Computed values

formula & symmetry & case & theory & remark & result \\
\hline
Co$_{3}$Nb$_{2}$O$_{8}$ & No. 2 & - & HSE12s & - & cell volume per atom 11.0 Å^3/atom \\
BaIr$_{2}$Cu & No. 160 & biaxially strained by -3.6% in the (0001) plane, cell otherwise fixed & r2SCAN-L & - & DOS within ~0.2 eV of E$_{F}$ 0.985 states/eV per atom; Fermi-surface average of v$_{F}$ 2.616 10⁵ m/s; energy relative to the unstrained structure 71.70 meV/atom; average in-plane stress (tensile positive) -14.82 GPa \\
LiTiRuAs & No. 216 & - & PET-OMat-S+D3(BJ) (machine-learned potential) & without LO-TO splitting & highest optical phonon frequency at Γ 436 cm-1 \\
NaNCO & No. 63 & - & evGW0@PBEsol & - & calculated smallest valence-to-conduction band gap at the same k-point 8.553 eV \\
TaIr$_{5}$ & No. 12 & in the unit cell of TaPt$_{5}$ & optB86b-vdW & - & DOS within ~0.2 eV of E$_{F}$ 0.954 states/eV per atom \\
Ba2LaTaO6 & R-3 & +1.6% uniaxial strain along [1-100] & r²SCAN & - & cell volume per atom 16.2 Å^3/atom \\
MgHfIrIn & F-43m & - & PBEsol & - & calculated band gap E$_{g}$ 0.00 eV \\
CaAuF$_{5}$ & No. 2 & - & SevenNet-l3i5 (machine-learned potential) & - & min. optical phonon freq. at Γ (imag. as negative) 53.02 cm-1 \\
Ba$_{2}$SrZn$_{3}$O$_{6}$ & No. 5 & - & r²SCAN & - & average electron effective mass 0.38 m_e \\
TeSe$_{2}$ & No. 12 & +1% [001] uniaxial strain & optPBE-vdW & - & cell volume per atom 29.1 Å^3/atom \\
Mg$_{2}$AlBiO$_{6}$ & No. 146 & - & HSE06 & - & calculated smallest valence-to-conduction band gap at the same k-point 3.151 eV \\
In$_{2}$Ga$_{2}$AlAs$_{4}$P & No. 8 & - & r²SCAN & - & volumetric mass density 4.953 g/cc; mean nearest-neighbour distance 2.463 Å; cell parameter a 21.31 Å; lattice constant b 4.092 Å; unit-cell edge length c 5.802 Å; conventional-cell β 105.7 degrees \\